Simulation summary

[DFT (PBE)] hcp Ru (P63/mmc), (0001) surface, 8.6 Å film: mean distance to the nearest neighbour = 2.598 Å, distance between the film's outermost nuclei = 6.298 Å, shortest distance between two atoms = 2.598 Å